Calculated properties

r²SCAN+rVV10//rev-vdW-DF2 predicts that N₂O(ads) → NO(ads) + N(ads) on Rh(111) with 1.3 nm⁻² of preadsorbed hexafluoroacetylacetonate (1.57 nm² cell, hfac: hexafluoroacetylacetonate) (remark: not checked against measurements; the slab's lower magnetic state isn't used) has a ΔE_r (each adsorbed species calculated separately) of -2.06 eV.